DFT results

With hybrid DFT (HSE06), we obtain for tetragonal GaIrMg (I4mm) (under biaxial strain of -1% in the (001) plane) a lowest Γ-point phonon frequency excluding acoustic modes (imaginary reported as negative) of 178.3 cm^-1.